First-principles data

- Bi2WO6 (Aea2), holes: HSE06+SOC S (300 K, doping 1e+19 cm⁻³) 536 μV/K, S (300 K, doping 1e+20 cm⁻³) 339 μV/K, S (300 K, doping 1e+21 cm⁻³) 151 μV/K
- Zn₂Ti₃O₈ (C2/m), p-type carriers: r2SCAN+SOC S (300 K, doping 1e+18 cm⁻³) 689 μV/K, S (300 K, doping 1e+19 cm⁻³) 492 μV/K, S (300 K, doping 1e+20 cm⁻³) 300 μV/K, S (300 K, doping 1e+21 cm⁻³) 138 μV/K
- SbAsO₄ (P2₁/m), electrons as charge carriers: r2SCAN+SOC S (300 K, doping 1e+18 cm⁻³) -612 μV/K, S (300 K, doping 1e+19 cm⁻³) -414 μV/K, S (300 K, doping 1e+20 cm⁻³) -228 μV/K, S (300 K, doping 1e+21 cm⁻³) -84 μV/K
- CsHS2O7 (P-1), electrons: HSE06+SOC S (300 K, doping 1e+18 cm⁻³) -417 μV/K, S (300 K, doping 1e+19 cm⁻³) -226 μV/K, S (300 K, doping 1e+20 cm⁻³) -75 μV/K
- Pb₂VO₂F₅ (P1̄), p-type carriers: r2SCAN+SOC S (300 K, doping 1e+18 cm⁻³) 654 μV/K, S (300 K, doping 1e+19 cm⁻³) 456 μV/K, S (300 K, doping 1e+20 cm⁻³) 262 μV/K, S (300 K, doping 1e+21 cm⁻³) 89 μV/K
- ordered CdTe₀.₂₅Se₀.₇₅ (R3m), electrons as charge carriers: HSE06+SOC S (300 K, doping 1e+18 cm⁻³) -213 μV/K, S (300 K, doping 1e+19 cm⁻³) -72 μV/K
- vanadium pentoxide (V₂O₅) (Pnma), electrons as charge carriers: r2SCAN+SOC S (300 K, doping 1e+18 cm⁻³) -685 μV/K, S (300 K, doping 1e+19 cm⁻³) -487 μV/K, S (300 K, doping 1e+20 cm⁻³) -292 μV/K, S (300 K, doping 1e+21 cm⁻³) -115 μV/K
- HfSn(PO₄)₂ (C2/m), electrons as charge carriers: r2SCAN+SOC S (300 K, doping 1e+18 cm⁻³) -739 μV/K, S (300 K, doping 1e+19 cm⁻³) -541 μV/K, S (300 K, doping 1e+20 cm⁻³) -342 μV/K, S (300 K, doping 1e+21 cm⁻³) -143 μV/K
- Ho₂Mo₂C₃ (C2/m), p-type carriers: r2SCAN+SOC (remark: The undoped crystal's own electrons and holes change the coefficient by 10 μV/K or more up to 10²¹ per cm³ at 300 K, up to 10²¹ at 600 K and up to 10²¹ at 900 K, and the second set's often at heavier doping and lower temperature too. Those values, of which some even have their sign reversed, hang on the overlap, and on giving electrons and holes the same relaxation time. r2SCAN can close a real gap) S (300 K, doping 1e+18 cm⁻³) -10 μV/K, S (300 K, doping 1e+19 cm⁻³) -10 μV/K, S (300 K, doping 1e+20 cm⁻³) -10 μV/K, S (300 K, doping 1e+21 cm⁻³) -2 μV/K
- LSO (Lu₂SiO₅) (P2₁/c), electrons as charge carriers: HSE06+SOC S (300 K, doping 1e+18 cm⁻³) -393 μV/K, S (300 K, doping 1e+19 cm⁻³) -203 μV/K, S (300 K, doping 1e+20 cm⁻³) -63 μV/K
- BiInS₂ (C2/m), electrons as charge carriers: HSE06+SOC S (300 K, doping 1e+18 cm⁻³) 15 μV/K, S (300 K, doping 1e+19 cm⁻³) 15 μV/K, S (300 K, doping 1e+20 cm⁻³) 12 μV/K, S (300 K, doping 1e+21 cm⁻³) -38 μV/K
- Pr2NCl3 (Ibam), electrons: r2SCAN+SOC S (300 K, doping 1e+18 cm⁻³) -611 μV/K, S (300 K, doping 1e+19 cm⁻³) -413 μV/K, S (300 K, doping 1e+20 cm⁻³) -225 μV/K, S (300 K, doping 1e+21 cm⁻³) -79 μV/K
- calcium orthovanadate (Ca₃V₂O₈) (C2/m), p-type carriers: HSE06+SOC S (300 K, doping 1e+18 cm⁻³) 688 μV/K, S (300 K, doping 1e+19 cm⁻³) 490 μV/K, S (300 K, doping 1e+20 cm⁻³) 296 μV/K, S (300 K, doping 1e+21 cm⁻³) 132 μV/K
- CaHfO3 (R-3c), electrons: r2SCAN+SOC S (300 K, doping 1e+18 cm⁻³) -446 μV/K, S (300 K, doping 1e+19 cm⁻³) -253 μV/K, S (300 K, doping 1e+20 cm⁻³) -99 μV/K, S (300 K, doping 1e+21 cm⁻³) -48 μV/K
- KPrPdO3 (C2/m), electrons: r2SCAN+SOC (remark: The undoped crystal's own electrons and holes change the coefficient by 10 μV/K or more up to 10¹⁸ per cm³ at 600 K and up to 10¹⁹ at 900 K, and the second set's often at heavier doping and lower temperature too. Those values hang on the gap, and on giving electrons and holes the same relaxation time. r2SCAN usually makes a gap too narrow. In the DFT code and without spin-orbit coupling, HSE06 gives these bands a gap of 2.33 eV) S (300 K, doping 1e+18 cm⁻³) -605 μV/K, S (300 K, doping 1e+19 cm⁻³) -407 μV/K, S (300 K, doping 1e+20 cm⁻³) -214 μV/K, S (300 K, doping 1e+21 cm⁻³) -47 μV/K
- TbCuPb (P6₃mc), p-type carriers: r2SCAN+SOC (remark: The undoped crystal's own electrons and holes change the coefficient by 10 μV/K or more up to 10²⁰ per cm³ at 300 K, up to 10²⁰ at 600 K and up to 10²¹ at 900 K, and the second set's often at heavier doping and lower temperature too. Those values, of which some even have their sign reversed, hang on the overlap, and on giving electrons and holes the same relaxation time. r2SCAN can close a real gap. In the DFT code and without spin-orbit coupling, HSE06 gives these bands no gap) S (300 K, doping 1e+18 cm⁻³) -16 μV/K, S (300 K, doping 1e+19 cm⁻³) -16 μV/K, S (300 K, doping 1e+20 cm⁻³) -16 μV/K, S (300 K, doping 1e+21 cm⁻³) 6 μV/K
- cryolite-type sodium hexafluoroscandate, p-type carriers: r2SCAN+SOC (remark: The holes are so heavy that they may hop rather than move in bands, which the calculation assumes) S (300 K, doping 1e+18 cm⁻³) 886 μV/K, S (300 K, doping 1e+19 cm⁻³) 688 μV/K, S (300 K, doping 1e+20 cm⁻³) 489 μV/K, S (300 K, doping 1e+21 cm⁻³) 290 μV/K
- AgBiMo4O14 (I4), holes: HSE06+SOC (remark: The holes are so heavy that they may hop rather than move in bands, which the calculation assumes) S (300 K, doping 1e+18 cm⁻³) 755 μV/K, S (300 K, doping 1e+19 cm⁻³) 556 μV/K, S (300 K, doping 1e+20 cm⁻³) 357 μV/K, S (300 K, doping 1e+21 cm⁻³) 146 μV/K
- Sr₄RhTaO₈ (Cmmm), p-type carriers: r2SCAN+SOC S (300 K, doping 1e+18 cm⁻³) 665 μV/K, S (300 K, doping 1e+19 cm⁻³) 466 μV/K, S (300 K, doping 1e+20 cm⁻³) 270 μV/K, S (300 K, doping 1e+21 cm⁻³) 97 μV/K
- Nb₃B₂ (P4/mbm), electrons as charge carriers: r2SCAN+SOC (remark: The undoped crystal's own electrons and holes change the coefficient by 10 μV/K or more up to 10²¹ per cm³ at 300 K, up to 10²¹ at 600 K and up to 10²¹ at 900 K, and the second set's often at heavier doping and lower temperature too. Those values, of which some even have their sign reversed, hang on the overlap, and on giving electrons and holes the same relaxation time. r2SCAN can close a real gap) S (300 K, doping 1e+18 cm⁻³) 5 μV/K, S (300 K, doping 1e+19 cm⁻³) 5 μV/K, S (300 K, doping 1e+20 cm⁻³) 5 μV/K, S (300 K, doping 1e+21 cm⁻³) 6 μV/K
- Bi2TeS2 (R3m), holes: r2SCAN+SOC (remark: The undoped crystal's own electrons and holes change the coefficient by 10 μV/K or more up to 10¹⁸ per cm³ at 300 K, up to 10¹⁹ at 600 K and up to 10²⁰ at 900 K, and the second set's often at heavier doping and lower temperature too. Those values, of which some even have their sign reversed, hang on the gap, and on giving electrons and holes the same relaxation time. r2SCAN usually makes a gap too narrow. HSE06 gives these bands a gap of 0.31 eV) S (300 K, doping 1e+18 cm⁻³) 399 μV/K, S (300 K, doping 1e+19 cm⁻³) 261 μV/K, S (300 K, doping 1e+20 cm⁻³) 154 μV/K, S (300 K, doping 1e+21 cm⁻³) 58 μV/K
- Ag₂CdGeTe₂Se₂ (Fmm2), electrons as charge carriers: HSE06+SOC S (300 K, doping 1e+18 cm⁻³) -180 μV/K, S (300 K, doping 1e+19 cm⁻³) -63 μV/K, S (300 K, doping 1e+20 cm⁻³) -40 μV/K
- scandium oxyfluoride (ScOF) (P2₁/c), p-type carriers: HSE06+SOC S (300 K, doping 1e+18 cm⁻³) 754 μV/K, S (300 K, doping 1e+19 cm⁻³) 555 μV/K, S (300 K, doping 1e+20 cm⁻³) 358 μV/K, S (300 K, doping 1e+21 cm⁻³) 166 μV/K
- SrAl4O7 (C2/c), electrons: HSE06+SOC S (300 K, doping 1e+18 cm⁻³) -386 μV/K, S (300 K, doping 1e+19 cm⁻³) -196 μV/K, S (300 K, doping 1e+20 cm⁻³) -60 μV/K
- half-Heusler YPdSb, electrons as charge carriers: r2SCAN+SOC (remark: The undoped crystal's own electrons and holes change the coefficient by 10 μV/K or more up to 10¹⁸ per cm³ at 300 K, up to 10²⁰ at 600 K and up to 10²⁰ at 900 K, and the second set's often at heavier doping and lower temperature too. Those values, of which some even have their sign reversed, hang on the gap, and on giving electrons and holes the same relaxation time. HSE06 gives these bands a gap of 0.34 eV) S (300 K, doping 1e+18 cm⁻³) -280 μV/K, S (300 K, doping 1e+19 cm⁻³) -392 μV/K, S (300 K, doping 1e+20 cm⁻³) -203 μV/K, S (300 K, doping 1e+21 cm⁻³) -53 μV/K
- Ag₂PdP₂O₇ (C2/c), electrons as charge carriers: HSE06+SOC S (300 K, doping 1e+18 cm⁻³) -647 μV/K, S (300 K, doping 1e+19 cm⁻³) -449 μV/K, S (300 K, doping 1e+20 cm⁻³) -253 μV/K, S (300 K, doping 1e+21 cm⁻³) -82 μV/K
- thallium dihydrogen phosphate (TlH₂PO₄) (P2₁/c), electrons as charge carriers: HSE06+SOC S (300 K, doping 1e+18 cm⁻³) -584 μV/K, S (300 K, doping 1e+19 cm⁻³) -385 μV/K, S (300 K, doping 1e+20 cm⁻³) -189 μV/K, S (300 K, doping 1e+21 cm⁻³) -37 μV/K
- CsCl-type ruthenium monosilicide (Pm3̄m), p-type carriers: HSE06+SOC S (300 K, doping 1e+18 cm⁻³) -9 μV/K, S (300 K, doping 1e+19 cm⁻³) -9 μV/K, S (300 K, doping 1e+20 cm⁻³) -9 μV/K, S (300 K, doping 1e+21 cm⁻³) -8 μV/K
- beta-MgMoO4 (C2/m), electrons: HSE06+SOC S (300 K, doping 1e+18 cm⁻³) -659 μV/K, S (300 K, doping 1e+19 cm⁻³) -461 μV/K, S (300 K, doping 1e+20 cm⁻³) -267 μV/K, S (300 K, doping 1e+21 cm⁻³) -100 μV/K
- Sr₃B₂S₆ (C2/c), p-type carriers: r2SCAN+SOC S (300 K, doping 1e+18 cm⁻³) 644 μV/K, S (300 K, doping 1e+19 cm⁻³) 446 μV/K, S (300 K, doping 1e+20 cm⁻³) 247 μV/K, S (300 K, doping 1e+21 cm⁻³) 58 μV/K
- CuGaTeS (Cc), p-type carriers: r2SCAN+SOC (remark: The undoped crystal's own electrons and holes change the coefficient by 10 μV/K or more up to 10¹⁸ per cm³ at 900 K, and the second set's often at heavier doping and lower temperature too. Those values hang on the gap, and on giving electrons and holes the same relaxation time. r2SCAN usually makes a gap too narrow. HSE06 gives these bands a gap of 1.55 eV) S (300 K, doping 1e+18 cm⁻³) 420 μV/K, S (300 K, doping 1e+19 cm⁻³) 235 μV/K, S (300 K, doping 1e+20 cm⁻³) 111 μV/K, S (300 K, doping 1e+21 cm⁻³) 60 μV/K
- B1 lead sulfide, electrons as charge carriers: HSE06+SOC S (300 K, doping 1e+18 cm⁻³) -312 μV/K, S (300 K, doping 1e+19 cm⁻³) -142 μV/K, S (300 K, doping 1e+20 cm⁻³) -52 μV/K